DFT results

formula & space group & system & functional & result \\
\hline
tantalum tungsten selenide (TaW3Se8) & P-6m2 & under biaxial strain of -0.8% in the (0001) plane & DFT-LDA & DOS near EF (about ±0.4 eV) 0.220 states/eV per atom \\
mu-Nb6Co7 & - & - & vdW-DF2 & DOS near EF (about ±0.4 eV) 1.274 states/eV per atom; spin polarization P close to the Fermi level -0.36 %; maximum atom-resolved spin moment 0.154 μB \\